Computed values

an O vacancy with added 2 H near the interface of Al2O3 on Ga-terminated GaAs(001), 0.1 Å into the amorphous Al2O3 from interface 1, the upper cation-terminated (001) face of GaAs against Al2O3 / HISS (remark: one site in one model; includes a wider rearrangement of the stack; the same calculation in HSE06 missed its lab check) / ε(+2/0) − E_VBM, GaAs: 1.07 eV / ε(0/-2) − E_VBM, GaAs: 1.53 eV